| Crystal | Symmetry | Case | Theory | Result |
|---|---|---|---|---|
| Al4As4HgSe | R3m | - | DFT-HSE06 | density 4.759 g/cm³; mean distance to the nearest neighbour 2.459 Å; lattice constant a 4.059 Å; lattice constant c 50.42 Å; mean distance from the Al site to its 4 nearest neighbours 2.467 Å |
| AlRbSe2 | I4/mcm | - | DFT-PBEsol | density 4.115 g/cm³; mean distance to the nearest neighbour 2.631 Å; lattice constant a 8.207 Å; lattice constant c 6.481 Å; mean distance from the Rb site to its 10 nearest neighbours 3.447 Å |
| Ba4FN3 | Pm-3m | - | DFT-r2SCAN | density 5.655 g/cm³; mean distance to the nearest neighbour 2.819 Å; lattice constant a 5.638 Å; mean distance from the N site to its 6 nearest neighbours 2.819 Å |
| Heusler AlCo2Ti | Fm-3m | uniaxial [110] strain of -1% | DFT-r2SCAN | density 6.598 g/cm³; mean distance to the nearest neighbour 2.497 Å; shortest distance from Co to its first shell of neighbours 2.497 Å; longest distance from Co to its first shell of neighbours 2.516 Å; mean transverse strain 0.236 % |